Crystal, Case, Method, Remark, Bader charge of Pt (ground state) [e], "Bader charge of Pt (with the core hole, counting its charge) [e]"
bare (111)-oriented platinum surface, "surface Pt atom (bonded to 9 Pt, and to Cl of the adsorbate; level with the adsorbate-free surface's top heavy atom; one of 3 alike) beside the adsorbed product of the step SiCl4 → SiCl3* + Cl*, coverage 0.94 per nm²", r2SCAN on r2SCAN+rVV10 geometries, the program warned about the relaxation's electronic state; the product may have lower forms, 0.05, 0.09